bilayer of SnSSe (S-Sn-Se from the bottom) on GaSe in AbbA AbC stacking, site letters run upward, cations lowercase and anions uppercase, layers constrained to equal in-plane lattice constants by rev-vdW-DF2 (remark: not checked against measurements; sensitive to the choice of valence shells) => stacking energy relative to AbbA BcA 81.94 meV per unit cell, spacing of the atomic planes bounding the van der Waals gap 3.743 Å
zircon-type ZrSiO₄, Sr-on-Si substitution by DD-RSH-CAM (remark: this charge state isn't settled) => shortest Sr–O separation, defect charge 0 2.19 Å, Δr(Sr) from the lattice site, q = 0 0.77 Å, shortest Sr–O separation, defect charge -2 2.15 Å, Δr(Sr) from the lattice site, q = -2 0.81 Å
monoclinic HfO₂ (space group P2₁/c, No. 14), complex of a Ba-on-Hf substitution and a Ti-on-Hf substitution, charge -2, atom: Ba with 8 O at 2.38 to 3.26 Å, part of the defect by PBEsol ΔSCF on r2SCAN geometries (remark: such values missed their lab check, which had only other elements) => Ba 3d XPS chemical shift vs. Ba on the Hf site (q = -2) 0.39 eV
the reaction RhCp(CO)2* → Rh(CO)2* + (Cp)* on Rh(100) by harmonic transition-state theory on r2SCAN+rVV10//rev-vdW-DF2 (remark: the same calculation in rev-vdW-DF2 missed its lab check on barriers) => base-10 logarithm of the per-site reverse rate constant in s⁻¹ at 300 °C and unit coverages 2.6, reactive sticking coefficient at 300 °C (log10) 0.0